DFT results

LaPt2Ga (P63/mmc)
functional: SevenNet-0 (machine-learned potential)
shear modulus (Hill average): 24.61 GPa
Young's modulus (Hill average): 67.80 GPa
elastic constant C11: 156.2 GPa
elastic constant C12: 107.2 GPa
elastic constant C13: 74.25 GPa
elastic constant C33: 85.82 GPa

Mg₂ZnCdO₄ (C2/m)
functional: DFT-PBEsol
shear modulus (Hill average): 74.38 GPa
Young's modulus (Hill average): 192.9 GPa
median energy of the optical transitions: 8.165 eV
Poisson's ratio (Hill average): 0.297
longitudinal speed of sound in a polycrystal: 6.668 km/s

FeCo₄Al₅ (P4/mmm)
functional: PET-OMat-S (machine-learned potential)
shear modulus (Hill average): 107.4 GPa
Young's modulus (Hill average): 267.6 GPa
elastic constant C11: 268.9 GPa
elastic constant C12: 135.1 GPa
elastic constant C13: 122.4 GPa
elastic constant C33: 280.8 GPa

Ti₂Nb₂CoAl₇ (Imm2)
functional: SevenNet-l3i5 (machine-learned potential)
shear modulus (Hill average): 47.18 GPa
Young's modulus (Hill average): 126.2 GPa
Poisson's ratio (Hill average): 0.338
longitudinal speed of sound in a polycrystal: 6.370 km/s
transverse speed of sound in a polycrystal: 3.152 km/s
elastic Debye temperature: 423.1 K